Calculated properties

Formula; Space group; Case; Theory; Remark; Result
AlPtZr; No. 189; -; rMGGAC; doubtful: the cells may differ in a second way, such as a distortion that only some of them made, so their differences needn't come from the stated change; DOS within ~0.4 eV of EF 0.578 states/eV per atom
Ag6Ga5Zn; No. 12; -; HSE06; doubtful: it includes the strain energy of another functional's geometry; E_f 0.00 eV per atom
CoFe2; No. 164; (10-10) surface, film thickness 10.3 Å; PBEsol; -; "DOS within ~0.2 eV of EF 0.682 states/eV per atom; near-EF spin polarization -38.17 %; maximum spin magnetic moment on a single atom 2.865 μB"
Al2Cu; No. 11; (0 1 0) surface, film thickness 5.6 Å; HSE06; -; work function 4.28 eV
CoCu5Y6; No. 71; -; MACE-MPA-0 (machine-learned potential); -; E_f -0.22 eV per atom
ordered Ba0.5Sr0.5; No. 227; (0 0 1) surface, film thickness 9.6 Å; r2SCAN; -; surface energy per unit area 0.34 J/m2
TiPd3; I4/mmm; neutral Ti vacancy, 32-atom cell, Pd-rich; HSE06; doubtful: it includes the strain energy of another functional's geometry; E_f 1.17 eV
D019 Ti3Sn; P63/mmc; (10-11) surface, 3.4 Å film; PBEsol; -; DOS within ~0.2 eV of EF 1.576 states/eV per atom
M-type lutetium tantalate; No. 15; -; r²SCAN+rVV10; -; "theoretical widest DOS gap near the Fermi level EF 4.538 eV; theoretical ε(lowest unoccupied) − ε(highest occupied) 4.538 eV"
VFe2Pt3; P4/mmm; (110) surface, 7.6 Å film; PBEsol+DMFT; -; "largest screened d-shell local moment in the paramagnetic phase 2.873 μB; largest unscreened (instantaneous) d-shell local moment 3.000 μB"
RbO4Br; Pnma; -; HSE06; -; "lattice parameter along the a axis 9.487 Å; b lattice parameter 6.196 Å; lattice parameter c 7.860 Å"
Ti2Nb3CN4; P-6m2; -; r2SCAN; -; "lattice parameter along the a axis 2.958 Å; lattice parameter c 14.00 Å"
Au6La5Sr; No. 65; (1 0 0) surface, film thickness 7.9 Å; r2SCAN; -; DOS within ~0.2 eV of EF 0.778 states/eV per atom
CSiTi3; -; slab cut parallel to the (001) plane, thickness t ≈ 12 Å (ordered-cell indices), Ta substitution at the outermost Ti sites; BEEF-vdW; -; work function 4.41 eV
Mg3Ag2Al7; R-3m; -; r²SCAN+SOC; -; DOS within ~0.4 eV of EF 0.316 states/eV per atom
CuGaPt2Sr; No. 119; -; SevenNet-0 (machine-learned potential); -; average volume per atom 19.7 Å³ per atom
CLiNS; No. 62; (0 1 0) surface, film thickness 3.6 Å; r2SCAN; -; surface energy per unit area 0.10 J/m2
Ag2Ge4La3Rh2; No. 71; Pt incorporated on the Ag sublattice, on 1 of 6 sublattice sites; r2SCAN; -; substitution energy -1.78 eV
ordered K0.6Na0.4I; No. 71; (1 0 0) surface, film thickness 9.5 Å; HSE06; -; E_vac − E_CBM 1.83 eV
Co3CuNb2; No. 40; (0 1 0) surface, film thickness 12.3 Å; MACE-MPA-0 (machine-learned potential); -; surface energy per unit area 2.19 J/m2
wolframite-type ScTaO4; P2/c; -; HSE06; -; "theoretical widest DOS gap near the Fermi level EF 5.792 eV; theoretical ε(lowest unoccupied) − ε(highest occupied) 5.792 eV"
C3GaTa4; No. 194; Si incorporated on the Ga sublattice, 25% Si doping; BEEF-vdW; -; DOS within ~0.4 eV of EF 0.325 states/eV per atom
Al10Co4TaTi; No. 12; -; r2SCAN; -; "D_calc 5.507 g/cm³; mean distance to the closest neighbouring atom 2.649 Å; lattice parameter along the a axis 9.040 Å; b lattice parameter 11.15 Å; lattice parameter c 5.394 Å; β (conventional cell) 125.4 °"
Cs2H6Si; No. 225; neutral Cs vacancy defect, 36-atom host supercell; HSE06; -; "theoretical widest DOS gap near the Fermi level EF 3.260 eV; theoretical ε(lowest unoccupied) − ε(highest occupied) 0.000 eV; net spin magnetization integrated over the cell 1 μB; maximum spin magnetic moment on a single atom 0.022 μB"